* fluorite CaF₂, substitutional Er impurity at the Ca site: DFT-r2SCAN (remark: this charge state isn't settled) nearest-neighbour Er–F distance, charge state 0 2.35 Å, displacement of Er from the lattice site in charge state 0 0.01 Å